First-principles data

Hg₂I₂ClF (Cm, monoclinic) by HSE06+D3 → magnetic moment 0.00 μB per atom